We ran SOGGA on monoclinic Y2O3 (C2/m) (+1.12% shear strain between [100] and [010]) and found that its energy relative to the unstrained cell is 0.512 meV/atom and its shear stress is 1.089 GPa.
We ran GGA-PBEsol on BeZn3S4 (P-43m) (+0.8% uniaxial strain along [001]) and found that its energy relative to the unstrained cell is 0.224 meV/atom and its uniaxial stress, positive in tension is 0.577 GPa.
We ran GGA-PBEsol on beta-carborundum (+1% biaxial strain in the (111) plane, other dimensions held) and found that its energy relative to the unstrained cell is 3.630 meV/atom and its mean in-plane stress, positive in tension is 5.796 GPa.
When chalcopyrite cadmium tin diarsenide (No. 122) (+2% uniaxial strain along [110]) is calculated with PET-OMAD-S+D3(BJ) (machine-learned potential), the energy relative to the unstrained cell is 2.172 meV/atom and the uniaxial stress, positive in tension is 1.284 GPa.
We ran GGA-PBEsol on CuInAl3GaO8 (R3m) (-1.5% biaxial strain in the (0001) plane) and found that its energy relative to the unstrained cell is 4.617 meV/atom and its mean in-plane stress, positive in tension is -4.989 GPa.
We ran r2SCAN+D3(BJ) on chalcopyrite magnesium germanium diphosphide (+2.4% uniaxial strain along [001]) and found that its energy relative to the unstrained cell is 1.764 meV/atom and its uniaxial stress, positive in tension is 1.127 GPa.
When monoclinic gallium sesquisulfide (No. 9) (-1.5% uniaxial strain along [010]) is calculated with PET-OMat-S (machine-learned potential), the energy relative to the unstrained cell is 0.790 meV/atom and the uniaxial stress, positive in tension is -0.747 GPa.
When CsRbCaCl4 (No. 107) (-1.2% biaxial strain in the (001) plane) is calculated with DFT-LDA, the energy relative to the unstrained cell is 1.833 meV/atom and the mean in-plane stress, positive in tension is -0.813 GPa.
When Al3PAs2 (No. 119) (-0.8% biaxial strain in the (110) plane) is calculated with PET-OMat-S+D3(BJ) (machine-learned potential), the energy relative to the unstrained cell is 1.028 meV/atom and the mean in-plane stress, positive in tension is -0.936 GPa.
We ran r2SCAN+D3(BJ) on Na2AsPS4 (P1) (+2% uniaxial strain along [001]) and found that its energy relative to the unstrained cell is 0.470 meV/atom and its uniaxial stress, positive in tension is 0.315 GPa.
We ran MACE-MPA-0 (machine-learned potential) on InFeB2O6 (No. 148) (-2% uniaxial strain along [11-20]) (remark: not the ground state) and found that its energy relative to the unstrained cell is 3.125 meV/atom and its uniaxial stress, positive in tension is -4.969 GPa.
We ran Stillinger-Weber (force field) on Cd3Zn2Te5 (No. 160) (+3% uniaxial strain along [11-20], other dimensions held) and found that its energy relative to the unstrained cell is 6.974 meV/atom and its uniaxial stress, positive in tension is 2.317 GPa.
When Sc2GaN3 (P-3m1) (+0.5% biaxial strain in the (0001) plane) is calculated with GGA-PBEsol, the energy relative to the unstrained cell is 0.720 meV/atom and the mean in-plane stress, positive in tension is 2.495 GPa.
We ran GFN1-xTB (tight binding) on CuPt-ordered InAlP2 (-1% uniaxial strain along [0001]) and found that its energy relative to the unstrained cell is 0.722 meV/atom and its uniaxial stress, positive in tension is -0.983 GPa.
We ran r2SCAN+rVV10 on MgZn4Se3Te2 (No. 160) (+2% biaxial strain in the (0001) plane, other dimensions held) and found that its energy relative to the unstrained cell is 7.939 meV/atom and its mean in-plane stress, positive in tension is 2.376 GPa.
When Sr2Ca4TeSe5 (No. 5) (+1.12% shear strain between [100] and [010]) is calculated with vdW-DF-C09, the energy relative to the unstrained cell is 0.356 meV/atom and the shear stress is 0.362 GPa.
When half-Heusler ScPtSb (-3% biaxial strain in the (110) plane) is calculated with r²SCAN, the energy relative to the unstrained cell is 30.23 meV/atom and the mean in-plane stress, positive in tension is -7.927 GPa.
We ran PBEsol+D3(BJ) on Na3Li3TePo2 (Imm2) (+0.75% uniaxial strain along [001]) and found that its energy relative to the unstrained cell is 0.143 meV/atom and its uniaxial stress, positive in tension is 0.217 GPa.
We ran r²SCAN on Al3PSb2 (Imm2) (+1.5% biaxial strain in the (001) plane) and found that its energy relative to the unstrained cell is 3.625 meV/atom and its mean in-plane stress, positive in tension is 1.456 GPa.
When Au2ZnSiS4 (No. 31) (-1.2% biaxial strain in the (001) plane) is calculated with r²SCAN, the energy relative to the unstrained cell is 1.003 meV/atom and the mean in-plane stress, positive in tension is -0.620 GPa.
When NbPtGa (No. 216) (+2% uniaxial strain along [001], other dimensions held) is calculated with GGA-PBEsol, the energy relative to the unstrained cell is 4.897 meV/atom and the uniaxial stress, positive in tension is 4.737 GPa.
When TiMnCoSn (No. 216) (+1.5% biaxial strain in the (001) plane) is calculated with r²SCAN, the energy relative to the unstrained cell is 7.093 meV/atom and the mean in-plane stress, positive in tension is 5.433 GPa.
We ran PET-MAD-S 1.6+D3(BJ) (machine-learned potential) on HfTi2S6 (No. 162) (-0.5% biaxial strain in the (0001) plane) and found that its energy relative to the unstrained cell is 0.529 meV/atom and its mean in-plane stress, positive in tension is -0.852 GPa.
When magnesium metagermanate (No. 11) (+1.2% biaxial strain in the (001) plane) is calculated with SevenNet-0+D3(BJ) (machine-learned potential), the energy relative to the unstrained cell is 2.409 meV/atom and the mean in-plane stress, positive in tension is 2.646 GPa.
We ran MACE-MPA-0 (machine-learned potential) on Zn4As2IBr (I-4) (+0.8% biaxial strain in the (100) plane) and found that its energy relative to the unstrained cell is 0.379 meV/atom and its mean in-plane stress, positive in tension is 0.275 GPa.
When trilithium niobate (No. 139) (+1.5% biaxial strain in the (110) plane, other dimensions held) is calculated with PET-OMat-S+D3(BJ) (machine-learned potential), the energy relative to the unstrained cell is 3.484 meV/atom and the mean in-plane stress, positive in tension is 4.183 GPa.
We ran rVV10 on Y2H2SeS3 (No. 6) (+0.75% uniaxial strain along [010]) and found that its energy relative to the unstrained cell is 0.275 meV/atom and its uniaxial stress, positive in tension is 0.526 GPa.
When K2ScSbTe3S (No. 6) (+1.2% uniaxial strain along [001]) is calculated with MACE-MPA-0 (machine-learned potential), the energy relative to the unstrained cell is 0.584 meV/atom and the uniaxial stress, positive in tension is 0.478 GPa.
When hafnium zirconate (No. 119) (-1.5% biaxial strain in the (001) plane) is calculated with GGA-PBEsol, the energy relative to the unstrained cell is 5.614 meV/atom and the mean in-plane stress, positive in tension is -4.110 GPa.
We ran PBEsol+D3(BJ) on Cs2SrMg2S4 (No. 12) (+1.6% biaxial strain in the (001) plane, other dimensions held) and found that its energy relative to the unstrained cell is 3.634 meV/atom and its mean in-plane stress, positive in tension is 1.249 GPa.
We ran PET-MAD-S 1.6 (machine-learned potential) on Ga3N2As (P3m1) (+2% biaxial strain in the (10-10) plane, other dimensions held) and found that its energy relative to the unstrained cell is 10.67 meV/atom and its mean in-plane stress, positive in tension is 5.565 GPa.
When Ge3Ga3Sb3SeS2 (No. 157) (+2% uniaxial strain along [11-20], other dimensions held) is calculated with r2SCAN+D3(BJ), the energy relative to the unstrained cell is 3.082 meV/atom and the uniaxial stress, positive in tension is 1.843 GPa.